Calculated properties

Within optB88-vdW//rev-vdW-DF2, the H-transfer step from adsorbed CH₃CHCHCH₂ to the Ir(100) surface, CH₃CHCHCH₂* → CH₂CHCHCH₂* + H* (remark: not checked against measurements) is found to have a reaction energy E_rxn, non-interacting separate adsorbates of -0.57 eV.
Fe4 cluster adsorbed on monolayer WS₂ (most stable isomer lying flat on the surface) was studied in r2SCAN+rVV10 (remark: the flat form isn't level), where its minimum Fe-Fe interatomic distance in the cluster equals 2.29 Å, its nearest-neighbor distance to a surface S atom equals 2.21 Å, its Σq_Bader over the cluster atoms equals 1.14 e, its μ_spin(cluster), Hirshfeld equals 12.1 μ_B and its E_adh (vs. isolated cluster at its as-adsorbed geometry, positive if bound) equals 2.74 eV.
cubic SrTiO3 (Pm-3m) with Si on 6.25% of the Ti sites (1.0×10²¹ cm⁻³) (periodic array of neutral dopants, at the undoped r2SCAN lattice, no spin-orbit coupling) was studied in TASK on r2SCAN geometries (remark: not checked against measurements), where its free-carrier-to-dopant ratio n_free/N_dop (carriers in host bands) equals 0.00.
The reaction Zn-O + NH3 → Zn-NH2 + H-O of one molecule with one Zn-O bond in a-Zn₂SiO₄ (at one 2.01 Å bond picked for a low transition state and for a low product, with the attacked Zn bonded to 4 O, and the leaving O to 1 Si and 2 Zn at angles of 94° and 143° to the bond, before the molecule comes) was studied in r2SCAN+rVV10 (remark: a learned potential made the glass), where its net Bader charge of the zinc atom under attack equals 1.38 e and its q_Bader(leaving O) equals -1.49 e.
Within r²SCAN, an O atom (bonded to 2 In and 2 Ga; 3.23 Å from the defect) at an O vacancy (charge 0; the missing O was bonded to 1 In, 2 Ga and 1 Zn; nearest metals Ga at 1.8 Å, In at 1.8 Å, Zn at 2.5 Å, Ga at 2.5 Å and Ga at 3.5 Å) in amorphous indium gallium zinc oxide with an atomic ratio of In:Ga:Zn = 3:2:1 (remark: not checked against measurements; a learned potential made the glass; with the core hole its sign may differ) is found to have a ΔE_B(O 1s, initial state) with respect to the pristine-film O average of 0.29 eV and an initial-state O 1s core-level binding energy shift relative to the same atom in the defect-free structure of -0.24 eV.
A surface O atom (bonded to 3 Ru, and to Ru of the adsorbate; 0.1 Å above the adsorbate-free surface's top heavy atom) beside intact adsorbed (benzene)(1,3-cyclohexadiene)ruthenium on Ru(0001) slab with an ordered (2×2) overlayer of O adatoms in threefold hcp positions (¼ monolayer) (adsorbed at a surface density of 0.99 × 10¹⁴ per cm²) was studied in RPBE ΔSCF on r2SCAN+rVV10 geometries (remark: its lab check passed, but had no case like this; partly dissociated, with a bond stretched by over 18%; at best metastable, as a reacted form is lower), where its BE(O 1s) relative to the Fermi edge with single-line experimental calibration equals 530.40 eV.
Within r2SCAN+rVV10, the reaction Ti-O + NH3 → Ti-NH2 + H-O of one molecule with one Ti-O bond in a-SrTiO₃ (one site chosen for a low-lying TS, bond length 1.77 Å, attacked Ti neighbors: 5 O, leaving O neighbors: 1 Ti + 3 Sr, angles to the bond: 91°, 100°, 147°) (remark: a learned potential made the glass; other bonds change too) is found to have a ZPE correction to the energy of the unreacted molecule next to the bond (relative to the free gas and bare glass) of 0.15 eV.
Within DD-PBE0 on HSE06 geometries, Mg on Si's site next to P on Si's site in beta-Si3N4 (P63/m) (charge 0, spin 1/2, about C1 symmetry, nucleus: N with 1 P at 1.69 Å and 2 Si at 1.78 Å, 2.9 Å from the atom with the most spin) is found to have an isotropic ¹⁴N hfcc of 3.03 MHz, a ¹⁴N anisotropic hyperfine constant b (A∥ = a + 2b) of 2.52 MHz, a quadrupolar coupling constant C_Q for nitrogen-14 of -2.68 MHz and a site spin magnetisation (Voronoi-cell integration) of 0.041 electrons.
The etch step CF3I(g) → CF3 (on 1 Ga) + I (on 1 Ga), where the CF3 is held only through its F, with no bond from its C to the surface (CF3I breaking its C-I bond) on bare (101̄0) surface of GaN (0.99 nm² slab model) was studied in HSE06-D3(BJ)//r2SCAN+rVV10, where its calculated gap between the highest occupied and lowest unoccupied levels of the thin slab before reaction, including surface states equals 2.82 eV, its pre-reaction highest occupied energy level of the slab with respect to vacuum equals -6.30 eV, its LUMO level of the slab before the etch step (E_vac = 0) equals -3.49 eV and its calculated E_g of the thin slab at the TS, surface states included equals 1.58 eV.
Within PBEsol on rescaled r2SCAN geometries, a substrate-free layer, 0.85 nm thick, parallel to the (100) plane of Mo₂N (I4₁/amd, no. 141) (4-layer slab) (remark: this method missed its lab check on elements' work functions) is found to have a workfunction ϕ of 4.09 eV.
Within HISS, a vanadium substitutional on Al in AlN (net spin moment: 2 μB for charge 0, 3 μB for charge -1) (remark: such values missed their lab check) is found to have an emission bandwidth at 0 K for hole capture by a center of charge -1 of 0.66 eV.
Within RPBE, H diffusion along the coincidence interface of Cu(111) with N-terminated WC-type TaN(0001) (matched at 4:3 surface cells, rotated by 30°, TaN strained by -0.6% and -0.6%) (remark: the same calculation in r2SCAN missed its lab check; an idealized interface) is found to have an E_m of interstitial H along [1̄01] of 0.31 eV and an E_m of interstitial H along [12̄1] of 0.31 eV.